Simulation summary

r2SCAN predicts that a Be_Ta center in ferroelectric LiTaO3 (remark: this charge state isn't settled) has a Bader charge of the Be atom (defect charge +3) of 1.76 e, a Bader charge of the Be atom (defect charge +2) of 1.76 e, a Bader charge of the Be atom (defect charge +1) of 1.76 e, a Bader charge of the Be atom (defect charge 0) of 1.76 e and a Bader charge of the Be atom (defect charge -3) of 1.76 e.